Q: What does PBEsol ΔSCF on r2SCAN+rVV10 geometries give for a Cl atom (in Cl4Si2; bonded to Si, and to Si of the surface) of reacted Si2Cl6 (split into Cl4Si2 (on Ni and Si) and 2 × Cl (on Si)) on clean NiSi(010) (Pnma setting, b the shortest axis) (coverage 0.89 per nm²) (remark: its lab check passed, but had no case like this; the thin slab distorts; the surface is metastable, as it has a lower form; other products may be lower)?
A: The Fermi-referenced Cl 2p3/2 XPS binding energy calibrated to a single measured peak is 199.50 eV.

Task: estimate the RPBE ΔSCF on r2SCAN+rVV10 geometries result for a Cl atom (bonded to 3 Ru of the surface; one of 2 alike) of the adsorbed product of the step MoCl4* → MoCl3* + Cl* (earlier: MoCl5 dissociates at its bond to Cl) on bare Ru(0001) surface (coverage 0.99 per nm²) (remark: its lab check passed, but had no case like this; the product may have lower forms).
Answer: Fermi-referenced Cl 2p3/2 XPS binding energy calibrated to a single measured peak 198.81 eV

Q: What does PBEsol ΔSCF on r2SCAN+rVV10 geometries give for a Cl atom (bonded to Ti of the surface; one of 2 alike) of reacted SiH2Cl2 (split into SiH2 (on Si and Ti) and 2 × Cl (on Ti)) on bare TiSi2 (001) substrate (C54 phase) (coverage 0.64 per nm²) (remark: its lab check passed, but had no case like this; the thin slab distorts; the surface is metastable, as it has a lower form; other products may be lower)?
A: The Fermi-referenced Cl 2p3/2 XPS binding energy calibrated to a single measured peak is 198.06 eV.

Q: What does HSE06 ΔSCF on r2SCAN+rVV10 geometries give for a Cl atom (bonded to Si; Cl-Si 2.21 Å; one of 2 alike) of intact adsorbed Si2Cl6 on amorphous Al2O3 surface with OH at an areal density of 7.2 nm⁻² (coverage 0.90 per nm²) (remark: its lab check passed, but had no case like this; one small patch, and a learned potential made the glass; the surface is metastable, as it has a lower form; a bond of the surface opens)?
A: The binding energy E_b of the chlorine 2p3/2 level with respect to the vacuum level of the surface without adsorbates (calibrated to one measured line) is 203.81 eV.

Task: estimate the r2SCAN ΔSCF on r2SCAN+rVV10 geometries result for a Cl atom (bonded to Ga) of intact adsorbed GaCl3 on clean Si(100)-p(2×2) with buckled dimers (coverage 0.85 per nm²) (remark: its lab check passed, but had no case like this; partly dissociated, with a bond stretched by over 18%; at best metastable, as a reacted form is lower).
Answer: binding energy E_b of the chlorine 2p3/2 level with respect to the vacuum level of the surface without adsorbates (calibrated to one measured line) 204.09 eV

Q: What does HSE06 ΔSCF on r2SCAN+rVV10 geometries give for a Cl atom (bonded to Ta; Cl-Ta 2.32 Å; one of 2 alike) of intact adsorbed TaCl5 on hydroxylated (-111) face of monoclinic-phase HfO2 bearing 2.3 terminal and 2.3 bridging OH groups per square nanometer (coverage 0.76 per nm²) (remark: its lab check passed, but had no case like this; a bond of the surface opens)?
A: The binding energy E_b of the chlorine 2p3/2 level with respect to the vacuum level of the surface without adsorbates (calibrated to one measured line) is 204.12 eV.

Task: estimate the PBEsol ΔSCF on r2SCAN+rVV10 geometries result for a Cl atom (in ClMoO2; bonded to Mo) of reacted MoO2Cl2 (split into ClMo (on Mo), 2 × O (on Mo) and Cl (on Mo)) on bare Mo(110) surface (coverage 0.89 per nm²) (remark: its lab check passed, but had no case like this; other products may be lower; a charge-transfer final state, so the main line may lie higher).
Answer: Fermi-referenced Cl 2p3/2 XPS binding energy calibrated to a single measured peak 197.84 eV

Q: What does PBEsol ΔSCF on r2SCAN+rVV10 geometries give for a Cl atom (in Cl2Ga; bonded to Ga, and to Ir of the surface) of reacted GaCl3 (split into Cl2Ga (on Ir) and Cl (on Ir)) on bare Ir(111) (coverage 0.98 per nm²) (remark: its lab check passed, but had no case like this; other products may be lower)?
A: The Fermi-referenced Cl 2p3/2 XPS binding energy calibrated to a single measured peak is 198.06 eV.

Q: What does r2SCAN ΔSCF on r2SCAN+rVV10 geometries give for a Cl atom (in Cl2HSi; bonded to Si) of reacted SiHCl3 (split into Cl2HSi (on O and Zr) and Cl (on Zr)) on hydroxylated monoclinic ZrO2(-111), with 4.5 bridging OH per nm² (coverage 0.75 per nm²) (remark: its lab check passed, but had no case like this; other products may be lower)?
A: The binding energy E_b of the chlorine 2p3/2 level with respect to the vacuum level of the surface without adsorbates (calibrated to one measured line) is 203.13 eV.

Q: What does PBEsol ΔSCF on r2SCAN+rVV10 geometries give for a Cl atom (in Cl4HOSi2; bonded to Si; one of 4 alike) of the adsorbed product of the step O-Si(SiCl3)Cl2* + H2O → O-Si(SiCl3)Cl(OH)* + HCl (earlier: Si2Cl6 binds at O-H and loses Cl as HCl; SiCl3 = trichlorosilyl) on hydroxylated α-cristobalite SiO2(101) (single silanols, 4.9 OH/nm²) (coverage 0.61 per nm²) (remark: its lab check passed, but had no case like this; the product may have lower forms)?
A: The binding energy E_b of the chlorine 2p3/2 level with respect to the vacuum level of the surface without adsorbates (calibrated to one measured line) is 206.03 eV.

Task: estimate the HSE06 ΔSCF on r2SCAN+rVV10 geometries result for a Cl atom (in Cl3HOTa; bonded to Ta; accepting an H bond from O; one of 2 alike) of the adsorbed product of the step O-TaCl4* + H2O → O-TaCl3(OH)* + HCl (earlier: TaCl5 binds at O-H and loses Cl as HCl) on amorphous InGaZnO4 surface with OH at an areal density of 6.9 nm⁻² (coverage 0.86 per nm²) (remark: its lab check passed, but had no case like this; one small patch, and a learned potential made the glass; the surface is metastable, as it has a lower form; the product may have lower forms).
Answer: binding energy E_b of the chlorine 2p3/2 level with respect to the vacuum level of the surface without adsorbates (calibrated to one measured line) 203.63 eV

Task: estimate the HSE06 ΔSCF on r2SCAN+rVV10 geometries result for a Cl atom (bonded to Ge; Cl-Ge 2.19 Å; one of 2 alike) of intact adsorbed GeCl4 on (0001)-oriented β-Si3N4 with surface concentrations of 6.0 × 10¹⁴ NH2/cm² and 6.0 × 10¹⁴ NH/cm² (coverage 0.67 per nm²) (remark: its lab check passed, but had no case like this; a bond of the surface opens).
Answer: binding energy E_b of the chlorine 2p3/2 level with respect to the vacuum level of the surface without adsorbates (calibrated to one measured line) 202.57 eV

Task: estimate the r2SCAN ΔSCF on r2SCAN+rVV10 geometries result for a Cl atom (in Cl3Ti; bonded to Ti) of the adsorbed product of the step TiCl4 → TiCl3* + Cl* on bare Rh(111) (coverage 1.01 per nm²) (remark: its lab check passed, but had no case like this; the product may have lower forms).
Answer: Fermi-referenced Cl 2p3/2 XPS binding energy calibrated to a single measured peak 197.99 eV

Q: What does PBEsol ΔSCF on r2SCAN+rVV10 geometries give for a Cl atom (in CH3AlCl; bonded to Al; accepting 3 H bonds from N) of the adsorbed product of the step N-H* + AlMe2Cl → N-AlMeCl* + CH4 on AlN(10-10) with 1 ML of NH2 on Al and 1 ML of H on N (1 ML = one per top-layer atom of that element) (coverage 1.08 per nm²) (remark: its lab check passed, but had no case like this; the product may have lower forms)?
A: The binding energy E_b of the chlorine 2p3/2 level with respect to the vacuum level of the surface without adsorbates (calibrated to one measured line) is 203.25 eV.

Task: estimate the RPBE ΔSCF on r2SCAN+rVV10 geometries result for a Cl atom (bonded to Al) of intact adsorbed AlCl3 on bare Al(111) surface (coverage 0.91 per nm²) (remark: its lab check passed, but had no case like this; a charge-transfer final state, so the main line may lie higher).
Answer: Fermi-referenced Cl 2p3/2 XPS binding energy calibrated to a single measured peak 198.98 eV